Calculated properties

1. rhombohedral YOF [R-3m], Si on O's site: DD-RSH-CAM (remark: an unsure finite-size correction) free-to-bound emission linewidth at room temperature (hole capture in charge state +5) 0.72 eV
2. clean NiAl(110) surface, ordered monolayer of the thiol C7H8S (R-SH → RS* + ½ H2, R = benzyl), 4.33 molecules per nm², 2 per cell: r2SCAN+rVV10 on rev-vdW-DF2 geometries (remark: this kind of calculation missed its lab check; such changes were mostly too negative) ΔΦ -1.50 eV
3. beta-Ga2O3 [C2/m], Li on Ga's site, charge -1, spin 1/2, on the Ga site with 4 O at a mean 1.84 Å, about Cs symmetry, nucleus: Ga with 6 O at 1.93 to 2.12 Å, 4.7 Å from the atom with the most spin, mean of 2 alike: PBEsol on HSE06 geometries e²qQ/h for ⁶⁹Ga 12.0 MHz, Voronoi atomic spin population ρ 0.000 electrons
4. monoclinic (P21/c) HfO2 with Si on 6.25% of the cation sites and Sn on 6.25% of the cation sites, stress-free, one quasi-random Hf28Si2Sn2O64 cell: DFT (PBEsol) (remark: not checked against measurements) calculated VBM–CBM gap (counting any defect levels) 3.67 eV
5. platinum monosilicide (PtSi) [Pnma], chlorine interstitial defect (Cl$_{i}$), having pushed one Pt off its site: DFT (PBEsol) (remark: not checked against measurements; the crystal distorts easily, so it may depend on the cell; may depend on the cell's size) formation energy relative to the most stable Cl site in the extreme Pt-rich limit, where a native defect has zero formation energy 2.87 eV, formation energy relative to the most stable Cl site in the extreme Si-rich limit, where a native defect has zero formation energy 2.56 eV, E$_f$ − E$_f$,min for Cl sites at mid-range chemical potentials 2.39 eV
6. a-InGaZnO (In:Ga:Zn = 1:3:2), Zn atom (bonded to 4 O; 3.29 Å from the defect) at an O vacancy (charge +2; the missing O was bonded to 3 Ga and 1 Zn; nearest metals Ga at 2.1 Å, Ga at 2.3 Å, Ga at 2.3 Å, Zn at 2.4 Å and Ga at 3.0 Å): r2SCAN meta-GGA (remark: not checked against measurements; a learned potential made the glass; without the cell's charged background, about 0.2 eV higher per unit of positive charge; with the core hole its sign may differ) initial-state Zn 1s core-level shift (CLS) from the mean Zn binding energy in the defect-free film 0.69 eV, Zn 1s binding energy shift without final-state effects, relative to the same atom in the absence of the defect 0.30 eV
7. hydroxylated monoclinic ZrO$_2$($\bar{1}$11), with 4.5 bridging OH per nm², reaction O-H* + Si2Cl6 → O-Si(SiCl3)Cl2* + HCl (first ligand exchange; SiCl3 = trichlorosilyl), 1.33 nm² cell: r2SCAN+rVV10 (remark: the saddle covers only part of the step) outward dipole change Δμ per cell (TS − initial surface) -1.13 e Å, Hirshfeld partial charge of the reacting O at the TS -0.31 e, Hirshfeld partial charge of the reacting H at the TS 0.07 e, Hirshfeld partial charge of the reacting Si at the TS 0.29 e, Hirshfeld partial charge of the reacting Cl at the TS -0.34 e
8. Au [Fm-3m], Au migration by the vacancy mechanism, self-diffusion: r2SCAN meta-GGA Q with thermal equilibrium vacancies 0.94 eV
9. the aqueous cleavage of the Zr-O bond of Zr(OH)3-OZr(OH)3 (a cluster model of ZrO2) by H3PO4, 3 further explicit waters, etchant at 1 mol/L, a path on which the metal first binds the new group: PBE0-D3(BJ)/SMD//B3LYP-D4 (remark: this method missed its lab check; the change with temperature is unreliable; the metal has fewer neighbors than in many solids, so may react far more easily than its film; the metal may hold too few waters; ωB97M-V's barriers on metals are below measured ones; forms with a further bridge, which can be much lower, were left out) per-bond log10 TST rate (rate in s⁻¹) for 1 M etchant at T = 80 °C 5.2, per-bond log10 TST rate (rate in s⁻¹) for 1 M etchant at T = 160 °C 6.7
10. the gas-phase protolysis Al(CH3)2F + HF → Al(CH3)F2 + CH4: transition-state theory with Eckart tunneling on ωB97M-V//ωB97X-D3(BJ) (remark: this method missed its lab check on rates; overstated, as the saddle lies below the reactants) decadic logarithm of the reaction rate constant in cm³ per molecule per second at 100 °C in the high-pressure limit -10.5, decadic logarithm of the reaction rate constant in cm³ per molecule per second at 200 °C in the high-pressure limit -11.0, decadic logarithm of the reaction rate constant in cm³ per molecule per second at 300 °C in the high-pressure limit -11.3, decadic logarithm of the reaction rate constant in cm³ per molecule per second at 400 °C in the high-pressure limit -11.5
11. wz-ZnO(10$\bar{1}$0) (bare, then O exchanged for 2 F, 0.7/nm²), recoil ejection of Zn from the surface, kick along the outward normal to the Zn atom, which has 2 Zn-O and 2 Zn-F bonds to the surface and lies 1.36 Å below the highest atom, 1.34 nm² cell at 0 K: r2SCAN molecular dynamics (remark: not checked against measurements) est. post-escape outward K.E. of ZnF (recoil energy 9.324 eV) 0.39 eV, est. post-escape outward K.E. of ZnF (recoil energy 9.837 eV) 0.93 eV, est. post-escape outward K.E. of ZnF (recoil energy 11.02 eV) 1.85 eV
12. a-InGaO (In:Ga = 1:2), Ga atom (bonded to 4 O; 3.64 Å from the defect) at an O vacancy holding one H (charge -1; as H on metal; the missing O was bonded to 2 In and 1 Ga; nearest metals Ga at 1.6 Å, In at 2.4 Å, In at 2.5 Å, Ga at 3.2 Å and Ga at 3.4 Å): HSE06 on r2SCAN geometries (remark: such values missed their lab check; a learned potential made the glass; metals trap two of the electrons, and in HSE06 such forms are almost never as stable as charge +1; includes a lasting rearrangement of the glass; the sign means little, as η is near 1) C_Q (e²qQ/h) of ⁷¹Ga 13.7 MHz
13. cubic diamond (carbon), boron interstitial defect (B$_{i}$), net spin 0 μB at charge -1 and 1 μB at charge -2, in a metastable form at charge -1: HISS (remark: the same atoms are lower as another defect; a lower electronic state was found; such values missed their lab check) vertical emission energy for radiative electron capture at charge state -1 0.41 eV, E$_{opt}$ (vertical), electron photoionization to the conduction band from charge -2 1.10 eV, vertical photoluminescence energy for hole capture at charge -2 4.92 eV, E$_{opt}$ (vertical), hole photoionization to the valence band from charge -1 5.61 eV
14. indium gallium zinc oxide (InGaZnO$_4$) [P2/m], complex of hafnium substituting for indium and the gallium vacancy (HfIn–VGa), with its cations ordered, on the In site with 6 O neighbours at a mean 2.19 Å, net spin 1 μB at charge +1 and 2 μB at charge 0, in a metastable form at charge +1: HSE06 hybrid DFT (remark: may be a broken-symmetry spin state; one charge is never the lowest (negative U); from an extrapolated curve; such barriers missed their lab check, and real ones can be far lower) height of the crossing point above the initial-state minimum in the configuration coordinate diagram, hole capture at q = 0 0.06 eV, Marcus barrier for valence-band hole capture by the 0 charge state 0.07 eV
15. an O vacancy with Mg in place of Hf beside it near the interface of monoclinic HfO2(001) on amorphous SiO2, 0.7 Å into the monoclinic HfO2 from interface 1: r2SCAN meta-GGA (remark: one site in one model; one charge is only metastable; a lower electronic state wasn't relaxed; the same calculation in HSE06 missed its lab check) Fermi level above the monoclinic HfO$_2$ VBM at which charge states -1 and -2 have equal formation energy 5.22 eV
16. reaction Si2H6* → 2 SiH3* on Co/Si-terminated CoSi(100) precovered with 0.6 iPr-dad per nm², 1.56 nm² cell, iPr-dad: 1,4-diisopropyl-1,4-diazabutadiene: rev-vdW-DF2 (remark: this method missed its lab check on clean surfaces' barriers; it may split as it lands) energy barrier for the surface reaction from the adsorbed initial state 0.76 eV